{"compound": "α-Ga₂O₃ (R-3c) with Ta/(Ta+Ga) = 6.25% (2.6×10²¹ cm⁻³)", "system": "periodic neutral impurities, r2SCAN lattice of the undoped host, spin-orbit coupling neglected", "method": "LAK on r2SCAN geometries", "remark": "not checked against measurements; dopant states pin the Fermi level, so the carrier count is an estimate", "centroid of the third-lowest spin-majority Ta d resonance in the CB relative to E_VBM [eV]": 5.82, "bottom of the third-lowest majority-spin Ta d level in the conduction band (above the valence band edge) [eV]": 5.78, "top of the third-lowest majority-spin Ta d level in the conduction band (above the valence band edge) [eV]": 5.97, "occupation of the third-lowest majority-spin Ta d level in the CB [%]": 0.0, "share on Ta of the third-lowest majority-spin Ta d level in the conduction band [%]": 75}